Simulation summary

FeNi [Pm-3m] / WC (remark: doubtful: it includes the strain energy of another functional's geometry) / ΔH_mix from the Im-3m end members Fe and Ni 53.34 meV/atom